According to HSE06, the (100) surface of matlockite-type BaClF (P4/nmm) (ending in BaClF over BaClF, from the bulk band edges) has a VBM depth below vacuum of 7.05 eV.
According to r²SCAN, the (101) surface of Cu3AlSe4 (I-42m) (ending in half a plane of Cu over Se, Cu, Se and Al) has a direction-averaged surface stress (tensile positive) of 0.2 N/m.
At the r2SCAN with HSE06 band edges level, O vacancy in SrCa3Hf4O12 (Pm) (site 1b at 0.09 0.5 0.49) (remark: further charges may be stable) shows a number of unpaired electrons (q = +2) of 0.00, a number of unpaired electrons (q = +1) of 1 and a number of unpaired electrons (q = 0) of 0.00.
According to HSE06, the complex formed by an As antisite on the Ga site and Cu at the Ga position in zinc-blende gallium monoarsenide has a pair binding energy for (As_Ga–Cu_Ga)• formed from As_Ga•• + Cu_Ga′ (positive if bound) of 0.78 eV, a pair binding energy for (As_Ga–Cu_Ga)× formed from As_Ga• + Cu_Ga′ (positive if bound) of 1.22 eV and a pair binding energy for (As_Ga–Cu_Ga)′ formed from As_Ga• + Cu_Ga′′ (positive if bound) of 0.67 eV.
At the HSE06 level, the complex formed by Nb at the Zr position and a vacant O site in monoclinic zirconium(IV) oxide (P2₁/c) shows an ε(3+/2+) − Ev of 3.11 eV, an Ec − ε(3+/2+) of 2.09 eV, an ε(2+/1+) − Ev of 3.70 eV, an Ec − ε(2+/1+) of 1.51 eV, an ε(1+/0) − Ev of 3.88 eV and an Ec − ε(1+/0) of 1.32 eV.
At the r²SCAN level, a (010)-oriented Ba1 Mo1 O6 Se1 surface (P2₁/c) (top layer a half layer of O, then O, Mo, a half layer of O and Se, from the bulk band edges) shows a CBM depth below vacuum of 4.57 eV.
At the r2SCAN+rVV10 with HSE06 band edges level, Ba on Ca's site in Ba2CaAl2P4 (C2/m) (in the growth that favours it most) shows an E_f(q = 0, EF = E_VBM) of 1.08 eV.
At the HSE06 level, a (112̄0)-oriented La1 Mn1 O6 Sb1 surface (P312) (top layer O, then O and O, from the bulk band edges) shows a VBM depth below vacuum of 8.21 eV.